DFT results

With vdW-DF, we obtain for TiPt2S2Se4 (Cm) (+3% shear strain between [100] and [010]) a calculated energy band gap of 0.51 eV.

With DD-RSH-CAM, we obtain for Ba2SBr2 (#166) (lattice parameters set to Pb2SBr2 values) a calculated energy band gap of 4.72 eV.

With HSE06, we obtain for TaCo (Immm) a calculated energy band gap of 0.00 eV.

With HSE06+D3, we obtain for SbN9 (R-3) (at 1 GPa) a calculated energy band gap of 3.73 eV.

With HSE06, we obtain for AlB4N5 (#82) ([001] axis strained uniaxially by -3%) a calculated energy band gap of 5.04 eV.

Calculations on AlSb (#8) with PBEsol+D3(BJ) yield a calculated energy band gap of 0.00 eV. In experiments on AlSb (zincblende, F-43m), the band gap is 1.6 eV (0 K).

With DD-RSH-CAM, we obtain for NF (P-1) a calculated energy band gap of 12.60 eV.

With DSH, we obtain for Bi2O3 (#160) a calculated energy band gap of 4.09 eV. When Bi2O3 (α, monoclinic, P21/c) is measured, the band gap is 2.8 eV.

Calculations on Ca3SnF2 (#63) (P = 1 GPa) with evGW0@r2SCAN yield a calculated energy band gap of 1.95 eV.

Calculations on InSbS3 (#156) with r2SCAN+SOC yield a calculated energy band gap of 0.97 eV.

With GFN1-xTB (tight binding), we obtain for B6NP4As (#156) (P = 10 GPa) a calculated energy band gap of 0.18 eV.

With BLYP, we obtain for Co2AgNi5 (#3) a calculated energy band gap of 0.00 eV.

With LDA, we obtain for C8H18N2Te4 (#12) a calculated energy band gap of 0.64 eV.

With PBEsol, we obtain for In6Se3S2 (#166) a calculated energy band gap of 0.00 eV.

With N12, we obtain for LiCa2RuO6 (#87) a calculated energy band gap of 0.00 eV.

Calculations on NbZr2Ru4Ge2Si2 (Immm) with optB88-vdW yield a calculated energy band gap of 0.00 eV.

Calculations on YIn2As3 (#139) with PBEsol yield a calculated energy band gap of 0.00 eV.

With PBEsol+SOC, we obtain for WMo2VSe8 (#156) a calculated energy band gap of 0.00 eV.

With rev-vdW-DF2, we obtain for Pd2Ge3 (P63/mmc) a calculated energy band gap of 0.00 eV.

With TPSS, we obtain for AgCuBi (#139) ([100] axis strained uniaxially by -1.2%) a calculated energy band gap of 0.00 eV.

With WC, we obtain for ZrTl6 (#225) a calculated energy band gap of 0.00 eV.

Calculations on MoF6 (Pnma) with HSE06+D3(BJ) yield a calculated energy band gap of 5.79 eV.

With CAM-B3LYP, we obtain for Cu2ZnTiS2Se2 (#42) a calculated energy band gap of 4.08 eV.

Calculations on AcInOSe2 (#129) with r2SCAN yield a calculated energy band gap of 1.26 eV.

Calculations on wurtzite-derived BeSiN2 (ε_biax = -0.5% in the (010) plane) with TASK yield a calculated energy band gap of 6.58 eV.

With HSE06, we obtain for MgMn2SnO6 (#146) a calculated energy band gap of 0.99 eV.

With HSEsol, we obtain for WZn7 (Fm-3m) a calculated energy band gap of 0.00 eV.

Calculations on TiVS3Se (#6) with HSE06 yield a calculated energy band gap of 0.00 eV.

Calculations on Ag2MgGeS4 (I-42m) (on the lattice of K2MgGeS4) with HSE06 yield a calculated energy band gap of 1.37 eV.

Calculations on TaNbPd (#129) (ε_biax = -1.5% in the (001) plane) with PBEsol yield a calculated energy band gap of 0.00 eV.

Calculations on high-temperature hexagonal BaAl2O4 (ε_biax = +1.2% in the (0001) plane) with PBE0 yield a calculated energy band gap of 6.21 eV. Experimentally, unstrained BaAl2O4 (P63) has a band gap of 5.8 eV (approximate).

With PBEsol, we obtain for Mg14Si5O24 (Pbam) (+2% biaxial strain in the (001) plane, other dimensions held) a calculated energy band gap of 4.44 eV.